First-principles data

Compound & Case & Functional & Remark & r(N-Hf) at the TS, bond formed [Å] & r(Si-F) at the TS, bond formed [Å] & r(Si-N) at the TS, bond broken [Å] & r(F-Hf) at the TS, bond broken [Å] & Lower limit of the imaginary vibrational frequency at the transition state [1/cm] \\
\hline
amorphous-phase HfF$_{4}$ & ligand transfer F* + Si(CH3)3(NMe2) → NMe2* + SiF(CH3)3, which hands NMe2 to a top Hf atom (originally bonded to 6 F), in-plane supercell area: 1.39 nm2 & r2SCAN+rVV10 & one site of one small amorphous model & 2.13 & 1.87 & 2.36 & 2.09 & 164 \\